compound & space group & system & functional & computed minimum direct band gap [eV] & measured \\
\hline
4H-SiC & P63mc & +0.8% uniaxial strain along [11-20] & r2SCAN & 3.776 & unstrained SiC (cubic, F-43m): smallest direct gap 6.0 eV (300 K) \\